{"formula": "Ga2Al2N3P", "sg": "Cmm2", "case": "Zn substituting for Al, 1 in 8", "xc": "HLE16", "calculated maximum gap around the Fermi energy [eV]": 0.439, "calculated HOMO-LUMO gap [eV]": 0.000}
{"formula": "Ba2Sr4MgIn", "sg": "P4mm", "xc": "DFT (r2SCAN)", "volume [Å3/atom]": 48.1}